DFT results

compound  space group  theory  volume [Å³/atom]
ScGaAl2N4  P3m1  WC  11.7